First-principles data

formula  symmetry  system  method  work function φ [eV]
YPd2Ge  Pnma  (1 1 1) face  DFT (r2SCAN)  3.8
La2TeI2  R-3m  (0001) face  r²SCAN+D4  3.8
Sr2Rh3Sn  R-3m  (01-12) face  DFT (r2SCAN)  3.2
Mn2Ir  Cmmm  (1 5 1) face  DFT (r2SCAN)  4.5
RuIr2Si2  P-3m1  (01-11) face  DFT (r2SCAN)  4.9
HfVIr  Imma  (103) surface  DFT (r2SCAN)  4.1
Zr5CuPb3  P63/mcm  (10-10) surface  r²SCAN+rVV10  4.4
Dy3U2Ru4  C2/m  (0 0 1) face  DFT (r2SCAN)  3.4
Sc3TlN  Pm-3m  (3 1 0) face  DFT (r2SCAN)  3.1
V6CN2  P-31m  (11-21) surface  DFT (r2SCAN)  4.4
MoPd4  R-3m  (0001) face  DFT (r2SCAN)  5.4
Y6CN2  C2/m  (1 0 -1) face  r²SCAN+rVV10  3.0
Fe3Co  P4/mmm  (2 2 1) face  RPBE  4.1
La2Zn5Al  Cmcm  (1 3 2) face  r²SCAN+rVV10  3.5
TiTe4  P4/mcc  (1 1 1) face  DFT (r2SCAN)  4.7
PaHfTc2  Fm-3m  (1 0 0) face  r²SCAN+rVV10  3.8